| formula | space group | system | method | remark | eQV_zz/h at the ⁷⁵As nucleus [MHz] | EFG asymmetry parameter η | net unpaired spin inside the atomic Voronoi polyhedron [electrons] | Ns↑ − Ns↓ in the atom's PAW sphere [electrons] | p-projected spin magnetization within the atom's PAW sphere [electrons] |
|---|---|---|---|---|---|---|---|---|---|
| zinc-blende gallium(III) arsenide | F-43m | vacancy–H defect pair (V_Ga–H_i), charge 0, spin 1, about Cs symmetry, nucleus: As with 4 Ga at 2.45 to 2.47 Å, 4.04 Å from the atom with the most spin, mean of 2 alike | DFT-HSE06 | the ground state is unsure | 11.0 | 0.76 | 0.041 | 0.001 | 0.024 |